Simulation summary

| compound | symmetry | method | frequency of the lowest Γ-point optical mode (negative values denote imaginary frequencies) [cm⁻¹] |
|---|---|---|---|
| molybdenum manganese gallium carbide (MoMnGaC) | P-3m1, trigonal | GGA-PBEsol | 83.24 |
| Ti2VN3 | P21/m | PET-OMAD-S (machine-learned potential) | 111.3 |
| palladium arsenide (Pd4As) | P-42_1c, tetragonal | PET-OMat-S (machine-learned potential) | 56.99 |
| CoPt2Pd2 | I4/mmm | EAM (force field) | 69.47 |